1. monoclinic C8H6S2 in P21/c, +1.5% uniaxial strain along [001], other dimensions held: HLE17 m_e* 3.88 mₑ